## CH2C adsorbed on Si-terminated CoSi2(111)
rev-vdW-DF2 results
remark: this method missed its lab check
ΔEf [CH4(g)/H2(g) reference]: 2.79 eV

## Al(C2H5)Cl2 on Al-terminated RuAl(100)
r²SCAN+rVV10//rev-vdW-DF2 results
remark: the same calculation in rev-vdW-DF2 missed its lab check
adsorbate binding energy (negative = attractive): -2.38 eV
formation energy ΔEf with respect to solid aluminum and gaseous CH4, HCl and H2: -3.05 eV